Computed values

VHfS$_{3}$Te (P3m1)
functional: vdW-DF-C09
magnetic moment: 0.18 Bohr magnetons per atom

ZrFe$_{4}$Hf (F$\bar{4}$3m)
functional: optB88-vdW
magnetic moment: 1.07 Bohr magnetons per atom